PBEsol predicts that Ba2Ta2O7 (space group C2/m) has a bulk elastic modulus of 79 GPa.
PET-OMat-S (machine-learned potential) predicts that Ta4Nb3W (space group P4/mmm, No. 123) has a bulk elastic modulus of 190 GPa.
HSE06+D3(BJ) gives Ga3Al3Te2SeS3 (space group P31m, No. 157) a bulk elastic modulus of 36 GPa.
SevenNet-l3i5+D3(BJ) (machine-learned potential) predicts that RbGaSbH (space group P3m1, No. 156) has a bulk elastic modulus of 27 GPa.
HSE12s gives TaAlB4 (space group P6/mmm, No. 191) a bulk elastic modulus of 245 GPa.
PBEsol predicts that KLiSe (space group P4/nmm, No. 129) has a bulk elastic modulus of 26 GPa.
HSE06 predicts that PtZn2Cu (space group Cmmm, No. 65) has a bulk elastic modulus of 147 GPa.
HSEsol predicts that CaYCuGa (space group F-43m, No. 216) has a bulk elastic modulus of 59 GPa.